Computed values

TiSiC2 [R3m] by GGA-PBEsol -> formation energy per atom -0.08 eV atom⁻¹
NbWTe4, sheet, -1.5% biaxial strain in its plane by BLYP -> density of electronic states g(E) within roughly 0.2 eV on either side of the Fermi level 0.653 states/eV per atom